Compound; Symmetry; Functional; Remark; Heat of formation [eV atom⁻¹]
FeCo2O4; Imma; PBE+U; -; -1.49
Li2VCoS4; C2/m; SevenNet-0 (machine-learned potential); -; -0.89
TiTaNi2Si4; P2/m; PBEsol; doubtful: it includes the strain energy of another functional's geometry; -0.49
Au2Br3; R-3c; r2SCAN; doubtful: it includes the strain energy of another functional's geometry; -0.08